Calculated properties

formula	case	method	remark	log10 of the rate constant in s⁻¹ for reaction from the adsorbed state at 25 °C	log10 of the rate constant in s⁻¹ for reaction from the adsorbed state at 250 °C	log10 of the rate constant in s⁻¹ for reaction from the adsorbed state at 600 °C
α-cristobalite SiO₂(101) surface with 4.9 single silanols/nm²	etch step (*NH)(*O)2SiF + HF(g) + H2O(g) → (*NH)(*O)SiF2 + *OH + H2O(g) (HF breaking the Si-O back bond, with H2O as the proton's relay; NH in place of one of the site's O neighbours), in-plane cell area of 1.63 nm²	transition-state theory on HSE06-D3(BJ)//r2SCAN+rVV10 with a CCSD(T) cluster correction	r2SCAN+rVV10 missed its lab check on barriers; the products lie above the transition state; this method's largest rise lies between other states	-11.2	-1.5	3.7